{"formula": "H interstitial near the SiO2/Si(001) interface (model 2)", "case": "0.1 Å into the Si from interface 2, bonded to 2 Si at charge +1, bonded to 1 Si at charge -1, Fermi level at the VBM of Si, against H2 molecules", "xc": "DFT-HSE06", "remark": "one site in one model; includes a wider rearrangement of the stack; not checked against measurements", "E^f (q = +1) [eV]": -0.01}
{"formula": "Rh(cyclo[C(CH2)CHCHCHCH])(chd) adsorbed on Rh(111)", "case": "chd: 1,3-cyclohexadiene", "xc": "rev-vdW-DF2", "remark": "this method missed its lab check", "ΔEf (vs. Rh(s), CH4(g), H2(g)) [eV]": 10.01}
{"formula": "CHNH on Al-terminated gamma-TiAl(110)", "xc": "r²SCAN+rVV10//rev-vdW-DF2", "remark": "the same calculation in rev-vdW-DF2 missed its lab check; the slab's lower magnetic state isn't used", "formation energy relative to CH4(g), NH3(g) and H2(g) [eV]": 1.14}
{"formula": "Ta(N(CH3)2)2* on Al-terminated Al3Ta(110)", "xc": "r²SCAN+rVV10//rev-vdW-DF2", "remark": "the same calculation in rev-vdW-DF2 missed its lab check", "formation energy relative to Ta(s), CH4(g), NH3(g) and H2(g) [eV]": 3.14}
{"formula": "O vacancy near the amorphous HfO2/amorphous Al2O3 interface", "case": "3.0 Å into the amorphous HfO2 from interface 2, at a site bonded to 2 Hf, Fermi level at the VBM of amorphous HfO2, against O2 molecules", "xc": "DFT-r2SCAN", "remark": "one site in one model; a lower structure may be missing; not checked against measurements", "E^f (q = +2) [eV]": 0.47}
{"formula": "amorphous indium gallium zinc oxide (In:Ga:Zn = 1:4:1 in atomic ratio) with interstitial fluorine", "case": "at a site where it rests at charge -1 as a fluoride ion, with F bonded to Ga at 1.91 Å, In at 2.20 Å, Fermi level at the conduction band minimum, against ½F2", "xc": "DD-PBE0", "remark": "a learned potential made the glass; not checked against measurements; one site in one model", "defect formation energy E^f[X^q] for q = -1 [eV]": -3.38}
{"formula": "SiH2 adsorbed on the (010) surface of NiSi with mixed Ni/Si termination (lattice parameters b < a < c)", "xc": "r²SCAN+rVV10//rev-vdW-DF2", "remark": "the same calculation in rev-vdW-DF2 missed its lab check", "ΔEf [SiH4(g)/H2(g) reference] [eV]": -1.38}
{"formula": "cyclic C(CCH)CCCHCH adsorbed on the Ir(211) surface", "xc": "rev-vdW-DF2", "remark": "this method missed its lab check", "ΔEf [CH4(g)/H2(g) reference] [eV]": 7.52}
{"formula": "adsorbed CCHCHC on Ni(111)", "xc": "rev-vdW-DF2", "remark": "this method missed its lab check", "ΔEf [CH4(g)/H2(g) reference] [eV]": 4.78}
{"formula": "CHCHCHCHCH* on the Ni-terminated δ-Ni2Si(100) surface (axes b < a < c)", "xc": "r²SCAN+rVV10//rev-vdW-DF2", "remark": "the same calculation in rev-vdW-DF2 missed its lab check", "ΔEf [CH4(g)/H2(g) reference] [eV]": 5.98}
{"formula": "SiH2CH3 on Si-terminated tetragonal MoSi2(112)", "xc": "rev-vdW-DF2", "remark": "this method missed its lab check", "formation energy relative to CH4(g), SiH4(g) and H2(g) [eV]": -0.62}
{"formula": "F_O defect in a-In-Ga-Zn-O with a cation ratio of In:Ga:Zn = 4:1:1", "case": "at an O site originally bonded to Zn at 1.96 Å, In at 2.09 Å, In at 2.14 Å, In at 2.20 Å, Fermi level at the conduction band minimum, against ½F2 and ½O2", "xc": "DD-PBE0", "remark": "a learned potential made the glass; not checked against measurements; one site in one model", "defect formation energy E^f[X^q] for q = +1 [eV]": -0.94, "defect formation energy E^f[X^q] for q = -1 [eV]": 1.35}
{"formula": "cyclo[CH(SiH2)CHCHCHCH] adsorbed on Si-terminated C49-TiSi2(021) (axes a < c < b)", "xc": "rev-vdW-DF2", "remark": "this method missed its lab check", "formation energy relative to SiH4(g), CH4(g) and H2(g) [eV]": 4.62}
{"formula": "cyclic C(CH(CH3)2)CHCH2C(CH3)CHCH adsorbed on Ru(10-15)", "xc": "r²SCAN+rVV10//rev-vdW-DF2", "remark": "the same calculation in rev-vdW-DF2 missed its lab check", "ΔEf [CH4(g)/H2(g) reference] [eV]": 6.25}
{"formula": "interstitial fluorine in low-density amorphous InGaZnO4 (5.53 g/cm³)", "case": "at a site where it rests at charge -1 as a fluoride ion, with F bonded to Zn at 2.13 Å, In at 2.16 Å, In at 2.38 Å, Fermi level at the conduction band minimum, against ½F2", "xc": "HISS", "remark": "a learned potential made the glass; not checked against measurements; one site in one model", "defect formation energy E^f[X^q] for q = -1 [eV]": -3.77}
{"formula": "P adatom on Co/Si-terminated CoSi2(110)", "xc": "rev-vdW-DF2", "remark": "this method missed its lab check", "ΔEf [PH3(g)/H2(g) reference] [eV]": -1.08}